PBEsol on rescaled r2SCAN geometries (VASP) predicts that interstitial Cu at the (111) extrinsic stacking fault in GaAs in No. 216 (charge state +1, relative to its most stable bulk site on the lower-energy side of the polar fault) (remark: not checked against measurements; uncertain by about 0.005 eV from the potential step across the fault) has an E_site (1.8 Å from the fault midplane toward the anion face, neighbors: 3 As + 3 Ga) of 0.000 eV. PBEsol on rescaled r2SCAN geometries (VASP) predicts that N on Si's site at the extrinsic stacking fault on (111) in Si in Fd-3m (charge +1, relative to its site in the bulk) (remark: not checked against measurements) has an E_site at d = 1.2 Å from the fault center (cubic layer) of 0.039 eV, a relative energy of the site with local hexagonal stacking at a distance of 2.0 Å from the middle of the fault of 0.011 eV and an E_site at d = 5.1 Å from the fault center (cubic layer) of -0.001 eV. HSE06 on r2SCAN geometries (VASP) predicts that Hf on Ge's site at the extrinsic stacking fault on (111) in Ge in Fd-3m (charge 0, relative to its site in the bulk) (remark: not checked against measurements) has an E_site at d = 1.2 Å from the fault center (cubic layer) of -0.085 eV, a relative energy of the site with local hexagonal stacking at a distance of 2.0 Å from the middle of the fault of -0.116 eV and a relative energy of the site with local hexagonal stacking at a distance of 4.5 Å from the middle of the fault of -0.128 eV. HSE06 on r2SCAN geometries (VASP) predicts that the Na interstitial at the (6,2) double Shockley stacking fault on the (0001) plane in SiC in No. 186 (4H polytype, Zhdanov notation read toward the Si face, charge state +1, relative to its most stable bulk site on the lower-energy side of the polar fault) (remark: not checked against measurements; uncertain by about 0.01 eV from the potential step across the fault) has a relative defect energy ΔE at a site neighbouring 4 C, 2.2 Å from the fault mid-plane on the anion-face side of 1.449 eV and a relative defect energy ΔE at a site neighbouring 4 C, 4.7 Å from the fault mid-plane on the anion-face side of 1.398 eV. HSE06 on r2SCAN geometries (VASP) predicts that substitutional As on the Sb site at the (111) intrinsic stacking fault in InSb in No. 216 (charge state 0, relative to its bulk site) (remark: not checked against measurements) has a relative defect energy ΔE at a hexagonal (h) site 0.5 Å from the fault mid-plane towards the anion-polar face of 0.009 eV, a segregation energy in a hexagonally stacked layer 3.3 Å from the fault centre towards the cation face of 0.008 eV and a site energy at 4.3 Å from the fault center toward the anion face (cubic stacking) of 0.006 eV. RPBE on rescaled r2SCAN geometries (VASP) gives Os substituting for Al at the (111) coherent twin boundary in Al in No. 225 (with respect to the same site in the bulk) (remark: not checked against measurements; the reference site may not be converged) a relative energy of the site with local hexagonal stacking at a distance of 0.0 Å from the middle of the fault of 0.004 eV, an E_site at d = 2.3 Å from the fault center (cubic layer) of 0.229 eV and an E_site at d = 4.6 Å from the fault center (cubic layer) of -0.016 eV. HSE06 on r2SCAN geometries (VASP) predicts that Si substituting for In at the (111) coherent twin boundary in InP in No. 216 (rotation twin, q = +1, ΔE = E(defect at twin) − E(defect in bulk on the polar fault's lower-energy side)) (remark: not checked against measurements; uncertain by about 0.005 eV from the potential step across the fault) has a relative defect energy ΔE at a hexagonal (h) site 1.3 Å from the fault mid-plane towards the anion-polar face of 0.034 eV and a relative energy of the site with local cubic stacking 2.1 Å from the fault midplane on the cation-face side of -0.011 eV. HSE06 on r2SCAN geometries (VASP) gives Tl on Ga's site at the intrinsic stacking fault on (111) in GaP in F-43m (charge 0, relative to its site in the bulk) (remark: not checked against measurements) a segregation energy in a hexagonally stacked layer 0.4 Å from the fault centre towards the cation face of -0.037 eV and a relative defect energy ΔE at a hexagonal (h) site 2.8 Å from the fault mid-plane towards the anion-polar face of -0.029 eV.